Simulation summary

Rh3Ni2Cr3 [Immm] | r2SCAN | calculated band gap 0.00 eV